DFT results

[HSE] BeHgSe2 (I-42d), Li substitutional on Be (remark: further charges may be stable): (-/+) level relative to the valence band maximum = 0.16 eV, (-/+) level's depth below the conduction band minimum = 1.70 eV